DFT results

AsB₃O₆ in C2, No. 5
functional: PBEsol
static permittivity: 9.4